Calculated properties

Crystal & System & Method & Remark & Result \\
\hline
clean Ge(111)-(2×2) adatom reconstruction & reaction AlCl3(g) → AlCl2* + Cl* (dissociative adsorption; AlCl2 goes to the Ge rest atom and Cl to the Ge adatom) at an adatom and the nearest rest atom (bare Ge and bare Ge), 1.66 nm² surface cell & RPBE//r²SCAN+rVV10 & r2SCAN+rVV10 missed its lab check on barriers; the saddle may be that of another motion & ΔE‡ (from the adsorbed state) 0.69 eV; ΔE_TS with reactants at infinite separation as reference -0.02 eV; ΔE‡_rev 0.01 eV \\
the reaction CH3CH2OH* → CH3CH2O* + H* on Ir(111) precovered with 2.9 CH2CHCH2 per nm² & 1.03 nm² cell & r²SCAN+rVV10//rev-vdW-DF2 & the same calculation in rev-vdW-DF2 missed its lab check on clean surfaces' barriers; any barrier to entering the layer is left out & transition-state energy referenced to the vapour-phase reactant -0.04 eV \\
Mg-segregated Mo(110)/TiN(001) coincidence interface & A = 0.84 nm² per solute, coincidence lattice of 12:10 surface meshes, azimuthal rotation 26.2°, TiN strained by -1.9% and -4.1% & RPBE & the same calculation in r2SCAN missed its lab check; an idealized interface, with no sites tried inside the TiN; the fracture surfaces are metastable & change in Griffith work of interfacial separation per solute atom (Rice-Wang, negative if embrittling), solute on the molybdenum fracture surface -1.15 eV \\
interstitial hydrogen in amorphous indium tin oxide (In:Sn = 9:1) & mean over samples & HISS + transition-state theory with r²SCAN prefactors & a learned potential made the glass; the activation energy is too high, to judge by measurements on In-Ga-Zn oxides & log10 of the defect diffusion coefficient in cm²/s for charge state +1 at 100 °C -18.2; log10 of the defect diffusion coefficient in cm²/s for charge state +1 at 200 °C -14.6; log10 of the defect diffusion coefficient in cm²/s for charge state +1 at 300 °C -12.2; log10 of the defect diffusion coefficient in cm²/s for charge state +1 at 400 °C -10.6 \\
hydroxylated monoclinic HfO₂(1̄11) surface (2.3 terminal OH/nm², 2.3 bridging OH/nm²) & adsorbed product of the step O-Hf(NMe2)3* + O → O-Hf(NMe2)2(NMeCH2)* + OH (earlier: Hf(NMe2)4 binds at O-H and loses NMe2 as HNMe2), surface coverage 0.76 nm⁻² & r²SCAN on r²SCAN+rVV10 geometries & the product may have lower forms & vacuum level with the adsorbate relative to that of the adsorbate-free surface -0.59 eV \\
a-In–Ga–Zn–O with cation ratio In:Ga:Zn = 5:1:6 & O atom (bonded to 1 In and 3 Zn; 3.56 Å from the defect) (the higher in coupling of 2 such) at interstitial H (charge -1; as a hydroxyl; nearest metals Zn at 2.3 Å, Zn at 2.6 Å, In at 2.7 Å, In at 2.9 Å and In at 2.9 Å) & LAK on r²SCAN geometries & such values missed their lab check; a learned potential made the glass; it may ionize in a larger cell; metals trap two of the electrons, and in HSE06 such forms are almost never as stable as charge +1; includes a lasting rearrangement of the glass & ¹⁷O quadrupolar coupling constant C_Q -1.43 MHz \\
the reaction Ru(EtCp)2* → Ru(cyclo[C(CHCH3)CHCHCHCH])(EtCp)* + H* on Al-terminated RuAl(100) precovered with 6.2 CH3 per nm² & 1.61 nm² cell & optB88-vdW//rev-vdW-DF2 & the same calculation in rev-vdW-DF2 missed its lab check on clean surfaces' barriers; it binds differently on the clean surface & transition-state energy relative to that on the clean surface, both referenced to the gas phase 0.26 eV \\
ZnO & (Cu_Zn–Al_Zn) defect complex, most stable configuration of each charge state & HSE06 & not checked against measurements & minimum principal component of the elastic dipole tensor, charge state +1, Fermi level at the valence band maximum (positive for expansion) -4.2 eV; intermediate principal value of the elastic dipole tensor (positive = expansive) for charge state +1, Fermi level at the VBM -2.0 eV; most positive principal value of the elastic dipole tensor for charge state +1, Fermi level pinned at the VBM (positive for an expansive defect) -0.4 eV \\